DFT results

We ran DFT-LDA on Ga2AlP2N (Cm, No. 8) and found that its speed of sound (longitudinal, polycrystalline) is 6.978 km/s, its S-wave velocity of the polycrystalline material is 3.886 km/s and its ΘD (elastic) is 504.8 K.
We ran GGA-PBEsol on W4Si3C (Fmm2, No. 42) and found that its speed of sound (longitudinal, polycrystalline) is 5.572 km/s, its S-wave velocity of the polycrystalline material is 2.938 km/s and its ΘD (elastic) is 409.4 K.